Calculated properties

Re on Al's site in wurtzite AlN (P63mc) (charge -1, spin 5/2, about C3v symmetry, nucleus: Al with 4 N at 1.89 Å, 5.14 Å from the atom with the most spin) was studied in DD-PBE0 on HSE06 geometries (remark: the isotropic part lacks core polarization), where its ²⁷Al isotropic hyperfine coupling constant equals 2.54 MHz and its b(²⁷Al) = (A∥ − A_iso)/2 equals 0.28 MHz.